Computed values

We ran r²SCAN on YPdCu2 (Fm-3m) (remark: doubtful: the cell and its end members may not have kept one structure) and found that its enthalpy of mixing ΔH$_{mix}$ from the Pm$\bar{3}$m end members PdCu and YCu is -131.0 meV per atom.